Computed values

DD-r²SCANH with spin-orbit coupling run on alpha-ZnSO₄ finished: excess of the least direct gap over the band gap by DD-r2SCANH = 0.09 eV
DD-r²SCANH with spin-orbit coupling run on ZrSiO₄ (space group I4₁/amd, no. 141) finished: excess of the least direct gap over the band gap by DD-r2SCANH = 0.29 eV
DD-r²SCANH with spin-orbit coupling run on TaI₃Br (space group C2, no. 5) finished: excess of the least direct gap over the band gap by DD-r2SCANH = 0.00 eV
DD-r²SCANH run on Be₂B₂O₅ (space group Cmc2₁, no. 36) finished: excess of the least direct gap over the band gap by DD-r2SCANH = 0.21 eV
DD-r²SCANH with spin-orbit coupling run on Cs₃AlF₆ (space group R3̄, no. 148) finished: excess of the least direct gap over the band gap by DD-r2SCANH = 0.10 eV
DD-r²SCANH with spin-orbit coupling run on Cs₂TiSb₂S₆ (space group P3̄, no. 147) finished: excess of the least direct gap over the band gap by DD-r2SCANH = 0.09 eV
DD-r²SCANH with spin-orbit coupling run on Na₄BrCl₃ (space group Pm3̄m, no. 221) finished: excess of the least direct gap over the band gap by DD-r2SCANH = 0.00 eV
DD-r²SCANH with spin-orbit coupling run on AgScS₂ (space group R3m, no. 160) finished: excess of the least direct gap over the band gap by DD-r2SCANH = 0.80 eV
DD-r²SCANH with spin-orbit coupling run on Tl₃VO₄ (space group Imm2, no. 44) finished: excess of the least direct gap over the band gap by DD-r2SCANH = 0.20 eV
DD-r²SCANH with spin-orbit coupling run on defect chalcopyrite HgGa2Te4 (space group I-4) finished: excess of the least direct gap over the band gap by DD-r2SCANH = 0.00 eV
DD-r²SCANH with spin-orbit coupling run on SrIn₂Se₄ (space group I422, no. 97) finished: excess of the least direct gap over the band gap by DD-r2SCANH = 0.03 eV
DD-r²SCANH with spin-orbit coupling run on CsCuF₄ (space group I4/mcm, no. 140) finished: excess of the least direct gap over the band gap by DD-r2SCANH = 0.02 eV
DD-r²SCANH run on Li₃VO₄ (space group Pmn2₁, no. 31) finished: excess of the least direct gap over the band gap by DD-r2SCANH = 0.07 eV
DD-r²SCANH with spin-orbit coupling run on elpasolite Rb2NaAlF6 (space group Fm-3m) finished: excess of the least direct gap over the band gap by DD-r2SCANH = 0.00 eV
DD-r²SCANH run on KLiF₂ (space group Pna2₁, no. 33) finished: excess of the least direct gap over the band gap by DD-r2SCANH = 0.00 eV
DD-r²SCANH run on Si₂O₃(OH)₂ (space group Cmc2₁, no. 36) finished: excess of the least direct gap over the band gap by DD-r2SCANH = 0.05 eV